Computed values

When gold (-3% uniaxial strain along [001]) is calculated with r2SCAN, the mean distance to the closest neighbouring atom is 2.895 Å, the shortest bond length from Au to its first coordination sphere is 2.895 Å and the longest Au–neighbour distance in the first coordination sphere is 2.960 Å.
When ZnCoBa₂O₂Se₂ in P3m1 (on the lattice of Sr2CoZnO2Se2) is calculated with HSE06, the mean distance to the closest neighbouring atom is 2.159 Å and the avg. NN distance at the Ba site (3 neighbors) is 2.468 Å.
When orthorhombic tridymite (silicon dioxide) in C222₁ (+2% biaxial strain in the (100) plane, other dimensions held) is calculated with HSE06, the mean distance to the closest neighbouring atom is 1.609 Å, the shortest bond length from Si to its first coordination sphere is 1.607 Å and the longest Si–neighbour distance in the first coordination sphere is 1.614 Å.
We ran r2SCAN on SnLa₄Se₃ in I4/mmm (+1.6% uniaxial strain along [100], other dimensions held) and found that its mean distance to the closest neighbouring atom is 3.107 Å, its shortest bond length from Se to its first coordination sphere is 3.079 Å and its longest Se–neighbour distance in the first coordination sphere is 3.173 Å.
We ran r2SCAN on ordered Cs₁.₅K₀.₅AuAs₀.₅P₀.₅ in Pm (+2% biaxial strain in the (001) plane, other dimensions held) and found that its mean distance to the closest neighbouring atom is 3.033 Å, its shortest bond length from Au to its first coordination sphere is 2.389 Å and its longest Au–neighbour distance in the first coordination sphere is 2.516 Å.
We ran r2SCAN on In2Ga5AlAs8 in P3m1 (on the lattice of In2Ga5AlP8) and found that its mean distance to the closest neighbouring atom is 2.397 Å and its avg. NN distance at the As site (4 neighbors) is 2.415 Å.
We ran HSE06 on cesium bromide in P6₃/mmc (on the lattice of CsI) and found that its mean distance to the closest neighbouring atom is 3.913 Å and its avg. NN distance at the Br site (6 neighbors) is 3.913 Å.
We ran r2SCAN on ordered Ga₀.₂₅Al₀.₇₅N in Amm2 (-1.5% biaxial strain in the (001) plane, other dimensions held) and found that its mean distance to the closest neighbouring atom is 1.875 Å, its shortest bond length from Ga to its first coordination sphere is 1.918 Å and its longest Ga–neighbour distance in the first coordination sphere is 1.929 Å.
We ran r2SCAN on Sc₆Zn₂O in Fm3̄m (on the lattice of Mg2Sc6O) and found that its mean distance to the closest neighbouring atom is 2.453 Å and its avg. NN distance at the Zn site (12 neighbors) is 3.216 Å.
When SrPbF6 in R-3 (+4.5% shear strain between [1-100] and [11-20]) is calculated with r2SCAN, the mean distance to the closest neighbouring atom is 2.112 Å, the shortest bond length from Pb to its first coordination sphere is 2.067 Å and the longest Pb–neighbour distance in the first coordination sphere is 2.074 Å.
We ran PBEsol on InSb₂Te in P1̄ (-1.5% biaxial strain in the (010) plane, other dimensions held) and found that its mean distance to the closest neighbouring atom is 2.920 Å, its shortest bond length from Sb to its first coordination sphere is 2.903 Å and its longest Sb–neighbour distance in the first coordination sphere is 3.247 Å.
We ran r2SCAN on Zr₂SiN in R3̄m (on the lattice of Zr2AlN) and found that its mean distance to the closest neighbouring atom is 2.455 Å and its avg. NN distance at the Si site (12 neighbors) is 3.102 Å.
We ran r2SCAN on Pt₈B₃C in P422 (on the lattice of Fe8B3C) and found that its mean distance to the closest neighbouring atom is 2.145 Å and its avg. NN distance at the Pt site (15 neighbors) is 2.495 Å.
We ran r2SCAN on Al₂SiO₅ in Cmcm (on the lattice of Al2TiO5) and found that its mean distance to the closest neighbouring atom is 1.815 Å and its avg. NN distance at the Si site (6 neighbors) is 1.864 Å.
When AgPd₂W in P4/mmm (+1.5% biaxial strain in the (001) plane, other dimensions held) is calculated with r2SCAN, the mean distance to the closest neighbouring atom is 2.764 Å, the shortest bond length from Ag to its first coordination sphere is 2.839 Å and the longest Ag–neighbour distance in the first coordination sphere is 2.912 Å.
When WCd₂MgN₄ in I4̄2m (on the lattice of MgZn2WN4) is calculated with r2SCAN, the mean distance to the closest neighbouring atom is 1.926 Å and the avg. NN distance at the Cd site (4 neighbors) is 2.116 Å.